PBEsol predicts that L12 PtNi3 (Pm-3m, No. 221) has a net moment of 0.61 μB per atom. In the lab, it shows a saturation moment per atom of 0.415 μB (Cu3Au type, 0 K, ordered state).

r2SCAN gives Ti7CN6 (R-3m, No. 166) (uniaxial ε_[1-100] = -3.6%, ε⊥ = 0) a mean distance to the nearest neighbour of 2.068 Å, a shortest distance from C to its first shell of neighbours of 2.075 Å and a longest distance from C to its first shell of neighbours of 2.107 Å.